First-principles data

DFT-PBE run on V3Os3GeSi2 (Ima2) finished: atomic volume = 14.1 Å3/atom
DFT-PBE run on Al₂GaLuO₆ (R3) (remark: without LO-TO splitting) finished: highest Γ-point phonon frequency = 671 cm-1
DFT-r2SCAN run on SnSe₂, 2D form, +1.5% in-plane biaxial strain finished: ionization potential = 6.50 eV
PBE+D3(BJ) run on Sn₂RbPCl₆ (P4/mmm) finished: N(E) within ~0.2 eV of E_F = 1.423 states/eV per atom
DFT-PBEsol run on KMgScH6 (P-6m2) finished: electron effective mass = 0.56 mₑ
DFT-PBEsol run on Ti₂N₂O (Cmc2₁) finished: static k value = 11.7
PBEsol+SOC run on ordered In₀.₂₅Al₀.₇₅P₀.₅As₀.₅ (Pmm2), under 0.5 GPa finished: theoretical minimum direct energy gap = 1.227 eV
MACE-MPA-0 (machine-learned potential) run on Mn₂PtCu (F4̄3m) (remark: not the ground state) finished: formation enthalpy = -0.09 eV/atom